## GaSbSe$_3$ (No. 62)
r2SCAN0 results
calculated E$_{gap}$: 2.2 eV

## Cu2NiSe3 (P-6m2)
HSEsol results
calculated E$_{gap}$: 0.0 eV

## cubic Ni$_4$N
GGA-PBEsol results
ΔE$_f$: 0.1 eV/atom

## Zn6GaAl3O12 (Cm), -1% uniaxial strain along [001]
GGA-PBE results
lattice parameter along the a axis: 28.09 Å
b-axis length: 3.183 Å
unit-cell edge length c: 5.426 Å
density: 5.043 g/cm3
average nearest-neighbor distance: 1.946 Å
minimum first-shell distance around Al: 1.777 Å

## Ni$_2$AuSn (No. 63)
GGA-PBE results
density of electronic states g(E) within roughly 0.2 eV on either side of the Fermi level: 0.529 states/eV per atom

## Cd4SnS3Te2 (I4mm)
r²SCAN results
density of electronic states g(E) within roughly 0.2 eV on either side of the Fermi level: 0.140 states/eV per atom

## MgCu2Zn3O6 (R3)
SevenNet-l3i5 (machine-learned potential) results
ΔE$_f$: -1.2 eV/atom

## Co$_9$PtNi$_2$ (No. 123)
PET-OMat-S (machine-learned potential) results
remark: without LO-TO splitting
maximum zone-center phonon frequency (no LO-TO splitting): 255 cm⁻¹

## Ga2AlP2Sb (P3m1)
r²SCAN results
bulk modulus B: 75 GPa

## Sb$_2$CO$_5$ (No. 44), under 1.5 GPa pressure
LDA results
calculated E$_{gap}$: 1.0 eV

## HfO$_2$ (No. 137)
GGA-PBE results
lattice parameter along the a axis: 3.589 Å
unit-cell edge length c: 5.229 Å
density: 10.38 g/cm3
average nearest-neighbor distance: 2.064 Å
minimum first-shell distance around O: 2.064 Å
largest O–ligand distance in the first coordination shell: 2.064 Å
expt.: HfO2 (tetragonal, P42/nmc): density = 10010 kg/m³

## Pb2Si4C3Ge3 (P3m1)
GGA-PBE results
remark: doubtful: it includes the strain energy of another functional's geometry
ΔE$_f$: 0.6 eV/atom